DFT (r2SCAN) gives P substituting for Al at the Σ3 (111)[1-10] symmetric tilt grain boundary in CsCl-type IrAl (one solute atom per 0.62 nm²) (remark: not checked against measurements) an E_seg at the most stable segregation site, relative to a substitutional site in bulk IrAl (negative if bound) of -2.35 eV.